Calculated properties

gas-phase oxidative addition Rh(MeCp) + NH3 → RhH(MeCp)(NH2) by ωB97M-V//ωB97X-D3(BJ) → κ_Eck (highest-energy TS, triplet channel, 100 °C) 2.2, κ_Eck (highest-energy TS, triplet channel, 200 °C) 1.6, κ_Eck (highest-energy TS, triplet channel, 300 °C) 1.4, κ_Eck (highest-energy TS, triplet channel, 400 °C) 1.3
NH2/NH-terminated amorphous Si3N4 (4.3 NH2/nm², 4.3 NH/nm²), reaction N-H* + MoCl5 → N-MoCl4* + HCl at a full inhibitor layer of hexafluoroacetylacetone (enol) (bound by Hhfac + NH2* → C5HO2F6* + NH3; 1.7 per nm²), less one molecule per cell,, 10 Pa gas pressure, 1.16 nm² cell by transition-state theory on optB88-vdW//r2SCAN+rVV10 (remark: not checked against measurements; its edge-sharing tetrahedra may be unusually reactive; one patch of a glass that a learned potential made; the slab has a lower form; with estimated vibrations) → Arrhenius Ea of the reaction from the adsorbed state at 400 °C 1.10 eV, lg(k/s⁻¹) for the reaction starting from the adsorbed state, 400 °C 5.0, common logarithm of the rate coefficient for the reverse process (per second) at 400 °C 10.4, log10 γ (γ = reaction probability per collision) at 400 °C -3.1
Cl on O's site in amorphous Ga-Zn oxide (Ga:Zn = 1:2), charge -1, as a chloride ion, with two electrons trapped near it, with Cl bonded to Zn at 2.22 Å, Zn at 2.62 Å, Zn at 2.76 Å by r2SCAN (remark: a learned potential made the glass) → highest harmonic vibrational frequency of the defect atoms (host fixed) 272 cm⁻¹, net Bader charge of that chlorine atom -0.65 e
gaseous Sn(OH)2⁺, doublet, cation of: dihydroxotin by ωB97X-D3(BJ) → Sn–O distance (center to ligand) 1.914 Å, O–Sn–O valence angle 108 degrees
Pt-Al compound PtAl2 (Fm-3m), CaF2-type, under uniaxial tensile stress along [110] by r2SCAN → E_strain at tensile strain ε = 1% 0.7 meV/atom, E_strain at tensile strain ε = 2.5% 4.5 meV/atom, E_strain at tensile strain ε = 5% 18.9 meV/atom, E_strain at tensile strain ε = 7.5% 43.8 meV/atom, E_strain at tensile strain ε = 10% 78.9 meV/atom, E_strain at tensile strain ε = 12.5% 122.7 meV/atom
adsorbed NH2 on clean Cu2O(111), molecular adsorption, coverage 0.81 nm⁻² by r2SCAN+rVV10 (remark: distant slab atoms move, so it may depend on the cell's size; the surface is metastable, as it has a lower form) → surface deformation energy 0.44 eV, adsorbate distortion energy 0.03 eV, ΔE_int of the deformed adsorbate and slab -3.32 eV, nonlocal vdW term of the adsorption energy -0.13 eV, zero-point energy change upon adsorption (ΔZPE) 0.20 eV, highest harmonic wavenumber of the adsorbate 3543 cm⁻¹
bulk SnO2 (P42/mnm), etch reaction SnO2(s) + 4 Hacac(g) → Sn(acac)4(g) + 2 H2O(g) by rev-vdW-DF2//r2SCAN+rVV10 (remark: only r2SCAN+rVV10 has a lab check's verdict) → overall ΔE per removed atom 1.19 eV
a-InGaZnO (In:Ga:Zn = 1:1:2), In atom (bonded to 6 O; 3.88 Å from the defect) at interstitial H (charge -1; as a hydroxyl; nearest metals Zn at 2.3 Å, Zn at 2.5 Å, Zn at 2.6 Å, In at 2.9 Å and Zn at 2.9 Å) by r2SCAN (remark: such values missed their lab check, which had only other elements; a learned potential made the glass; it may ionize in a larger cell; metals trap two of the electrons, and in HSE06 such forms are almost never as stable as charge +1; includes a lasting rearrangement of the glass) → ¹¹⁵In NQCC (C_Q) -177 MHz, electric field gradient asymmetry parameter 0.71